[binary-encounter-Bethe (BEB) theory on G0W0 levels//ωB97X-D3(BJ)] gaseous Ga(NMe3), name: (trimethylamine)gallium (remark: not checked against measurements): electron-impact TICS at 50 eV = 15.7 Å², electron-impact TICS at 70 eV = 16.1 Å², electron-impact TICS at 100 eV = 15.4 Å², electron-impact TICS at 200 eV = 12.1 Å², electron-impact TICS at 500 eV = 7.24 Å², electron-impact TICS at 1000 eV = 4.47 Å²
[binary-encounter-Bethe (BEB) theory on G0W0 levels//ωB97X-D3(BJ)] gaseous GeCp2, name: bis(cyclopentadienyl)germanium (remark: not checked against measurements): electron-impact TICS at 50 eV = 28.1 Å², electron-impact TICS at 70 eV = 29.0 Å², electron-impact TICS at 100 eV = 27.6 Å², electron-impact TICS at 200 eV = 21.3 Å², electron-impact TICS at 500 eV = 12.2 Å², electron-impact TICS at 1000 eV = 7.36 Å²
[binary-encounter-Bethe (BEB) theory on G0W0 levels//ωB97X-D3(BJ)] gaseous MoCp(CO)2, name: dicarbonyl(cyclopentadienyl)molybdenum (remark: not checked against measurements): electron-impact TICS at 50 eV = 23.5 Å², electron-impact TICS at 70 eV = 24.8 Å², electron-impact TICS at 100 eV = 24.2 Å², electron-impact TICS at 200 eV = 19.4 Å², electron-impact TICS at 500 eV = 11.5 Å², electron-impact TICS at 1000 eV = 7.03 Å²
[binary-encounter-Bethe (BEB) theory on G0W0 levels//ωB97X-D3(BJ)] gaseous Sn(NMe2)3, name: tris(dimethylamido)tin (remark: not checked against measurements): electron-impact TICS at 50 eV = 30.0 Å², electron-impact TICS at 70 eV = 31.3 Å², electron-impact TICS at 100 eV = 30.0 Å², electron-impact TICS at 200 eV = 23.4 Å², electron-impact TICS at 500 eV = 13.5 Å², electron-impact TICS at 1000 eV = 8.16 Å²
[binary-encounter-Bethe (BEB) theory on G0W0 levels//ωB97X-D3(BJ)] gaseous Ti(OH), name: hydroxotitanium (remark: not checked against measurements; a ground state's spin is unsure): electron-impact TICS at 50 eV = 7.19 Å², electron-impact TICS at 70 eV = 7.40 Å², electron-impact TICS at 100 eV = 7.19 Å², electron-impact TICS at 200 eV = 5.82 Å², electron-impact TICS at 500 eV = 3.53 Å², electron-impact TICS at 1000 eV = 2.17 Å²
[binary-encounter-Bethe (BEB) theory on Hartree-Fock orbitals with an ωB97M-V threshold] gaseous SnMe3(NiPr2), name: (diisopropylamido)trimethyltin (remark: not checked against measurements): electron-impact TICS at 50 eV = 29.3 Å², electron-impact TICS at 70 eV = 31.0 Å², electron-impact TICS at 100 eV = 30.0 Å², electron-impact TICS at 200 eV = 23.5 Å², electron-impact TICS at 500 eV = 13.7 Å², electron-impact TICS at 1000 eV = 8.24 Å²
[binary-encounter-Bethe (BEB) theory on G0W0 levels//ωB97X-D3(BJ)] gaseous Bi(OH), name: hydroxobismuth (remark: not checked against measurements): electron-impact TICS at 50 eV = 7.07 Å², electron-impact TICS at 70 eV = 7.12 Å², electron-impact TICS at 100 eV = 6.69 Å², electron-impact TICS at 200 eV = 5.10 Å², electron-impact TICS at 500 eV = 2.92 Å², electron-impact TICS at 1000 eV = 1.75 Å²
[binary-encounter-Bethe (BEB) theory on G0W0 levels//ωB97X-D3(BJ)] gaseous Ru(Me-amd)(CO)2, name: dicarbonyl(N,N'-dimethylacetamidinato)ruthenium (remark: not checked against measurements): electron-impact TICS at 50 eV = 26.6 Å², electron-impact TICS at 70 eV = 28.4 Å², electron-impact TICS at 100 eV = 28.0 Å², electron-impact TICS at 200 eV = 22.7 Å², electron-impact TICS at 500 eV = 13.6 Å², electron-impact TICS at 1000 eV = 8.33 Å²
[binary-encounter-Bethe (BEB) theory on Hartree-Fock orbitals with an ωB97M-V threshold] gaseous TeMe(NEt2), name: (diethylamido)(methyl)tellurium (remark: not checked against measurements): electron-impact TICS at 50 eV = 20.2 Å², electron-impact TICS at 70 eV = 21.0 Å², electron-impact TICS at 100 eV = 20.1 Å², electron-impact TICS at 200 eV = 15.6 Å², electron-impact TICS at 500 eV = 8.98 Å², electron-impact TICS at 1000 eV = 5.40 Å²